First-principles data

crystal; space group; system; method; remark; result
the fcc Cu(111) / 3 F atoms per nm² / fcc Cu(111) junction; -; listed from the bottom up, close-packed rows parallel, the two leads aligned; PBEsol + Landauer transport; "the same calculation in r2SCAN missed its lab check on sharp joins of pure metals; an idealized interface"; "ASR (area-specific resistance) 0.247 fΩ m²; average reflection probability R 21.6 %; ballistic Landauer conductance per unit area 0.8745 ×10¹⁵ S/m²"
neutral Cr atom interacting with a neutral Rb atom in vacuum; -; lowest-energy electronic solution found, vs. two non-interacting atoms; scalar-relativistic PBE0; not checked against measurements; "interaction energy at a separation of 0.25 Å 9278.2 eV; interaction energy at a separation of 0.3 Å 6116.2 eV; interaction energy at a separation of 0.35 Å 4168.0 eV; interaction energy at a separation of 0.4 Å 2848.5 eV; interaction energy at a separation of 0.45 Å 2019.3 eV; interaction energy at a separation of 0.5 Å 1482.3 eV"
diamond cubic Si; Fd-3m, no. 227; substitutional Mg (Mg_{Si}), charge -2, atom: Si with 3 Si at 2.32 Å and 1 Mg at 2.50 Å, 2.5 Å from the defect; PBEsol ΔSCF on r2SCAN geometries; "such values missed their lab check; one k-point can split like atoms by about 0.3 eV; the frozen core may make Si's shifts 10 to 20% too large"; Si 2p BE shift vs. pristine crystal -1.44 eV
Pd 5-mer on monolayer hexagonal BN; -; putative global minimum, unreacted with the surface; rev-vdW-DF2; "the same calculation in r2SCAN+rVV10 missed its lab check; a much lower form may have been missed; a cluster changed between flat and heaped in this method; the flat form may be barely stable, or a saddle"; "energy per atom to break the cluster up completely into isolated adatoms on the surface 1.03 eV; single-atom removal energy, referenced to an isolated adatom on the surface 1.36 eV; ΔE per atom relative to bulk metal 1.87 eV; E_b/n relative to isolated gas-phase atoms (positive = bound) 2.16 eV; E_frag (3 + 2 atoms, fragments adsorbed) 2.96 eV"
OH-terminated m-HfO2(001) (7.6 bridging OH nm⁻²); -; "N atom (in C6H17HfN2O; bonded to 2 C and Hf; one of 2 alike) of the adsorbed product of the step O-Hf(NEtMe)3* + H2O → O-Hf(NEtMe)2(OH)* + HNEtMe (earlier: Hf(NEtMe)4 binds at O-H and loses NEtMe as HNEtMe), surface coverage 0.95 nm⁻²"; r2SCAN ΔSCF on r2SCAN+rVV10 geometries; "its lab check passed, but had no case like this; the product may have lower forms"; N 1s binding energy (referenced to the vacuum level of the adsorbate-free surface, calibrated to one measured line) 402.26 eV
surface-fluorinated β-Ga2O3(010), 11.6 F nm⁻²; -; reaction GaI2* + F* + HI(g) → GaI3* + HF(g) at a top Ga atom (originally bonded to 3 F and 2 O), surface unit cell of 1.37 nm²; r2SCAN+rVV10; "not checked against measurements; a state may be metastable; the surface is metastable, as it has a lower form"; energy change on ligand uptake -0.05 eV
adsorbed CH3CH2CH2CH3 on the Mo–Si-terminated t-MoSi2(110) surface (t = tetragonal); -; -; r2SCAN+rVV10//rev-vdW-DF2; the same calculation in rev-vdW-DF2 missed its lab check; "adsorption energy E_ads (negative = bound) -0.61 eV; formation energy relative to CH4(g) and H2(g) 1.60 eV"
gaseous Rh(CO)(PMe3)⁺; -; singlet, cation of: carbonyl(trimethylphosphine)rhodium; ωB97X-D3(BJ); -; "Hirshfeld charge on Rh 0.34 e; carbonyl ligand Hirshfeld charge q(CO) 0.06 e; Hirshfeld charge on the trimethylphosphine ligand 0.60 e"